Formula & Space group & Functional & Result \\
\hline
YAg3In2 & #12 & DFT-r2SCAN & NN Ag–In separation 2.72 angstrom; NN Y–Ag separation 3.21 angstrom \\
Sc2Pd2Sn & #127 & DFT-r2SCAN & NN Sc–Pd separation 2.72 angstrom; NN Pd–Sn separation 2.94 angstrom \\
La2ScCo9 & #166 & DFT-r2SCAN & minimum Co–Co interatomic distance 2.31 angstrom; NN Sc–Co separation 2.90 angstrom; NN La–Co separation 2.96 angstrom \\
Ir2Pd3 & R-3m & DFT-r2SCAN & minimum Ir–Ir interatomic distance 2.65 angstrom; NN Ir–Pd separation 2.74 angstrom; minimum Pd–Pd interatomic distance 2.74 angstrom \\
Ba2MgIn3 & #8 & DFT-r2SCAN & minimum In–In interatomic distance 3.02 angstrom; NN Mg–In separation 3.02 angstrom; NN Ba–In separation 3.56 angstrom \\
K2SrPuF8 & I-4m2 & r²SCAN+U & NN Pu–F separation 2.28 angstrom; NN Sr–F separation 2.53 angstrom; NN K–F separation 2.63 angstrom \\
RhPt & #12 & DFT-r2SCAN & minimum Rh–Rh interatomic distance 2.69 angstrom; NN Rh–Pt separation 2.71 angstrom \\
Pa2CTe2 & #12 & DFT-r2SCAN & NN Pa–C separation 2.29 angstrom; NN Pa–Te separation 3.14 angstrom \\